DFT results

V4GeSiN2 (P-6m2) by PBEsol+DMFT → calculated band gap Eg 0.0 eV
tetragonal Hf₂Pt₃Pd (P4mm, tetragonal) by r2SCAN+SOC → calculated band gap Eg 0.0 eV